Computed values

| Compound | Space group | Case | Functional | Remark | Result |
|---|---|---|---|---|---|
| Mg$_{2}$VN$_{3}$ | No. 36 | N vacancy, 8b site (0.15, 0.18, 0.58) | HSE | further charges may be stable | transition level above valence band (+2/+1) 0.98 eV; transition level below conduction band (+2/+1) 2.08 eV; transition level above valence band (+1/0) 2.18 eV; transition level below conduction band (+1/0) 0.88 eV |
| wurtzite CdSe | P63mc | Cr on Cd's site | r2SCAN+rVV10 with HSE06 band edges | - | emission width at 300 K (electron capture at charge +1) 0.30 eV |
| wollastonite (calcium metasilicate) | No. 2 | F atom occupying an O lattice site, Wyckoff position 2i (0.24, 0.63, 0.52), at the chemical potential limit that most favours the defect | r2SCAN with HSE06 band edges | - | formation energy with Fermi level in mid gap 0.45 eV |
| Ca$_{10}$(PO$_{4}$)$_{6}$Te(01$\bar{1}$1) slab | No. 147 | O-terminated, with Ca and O beneath, from the bulk band edges | HSE | - | electron affinity 0.35 eV |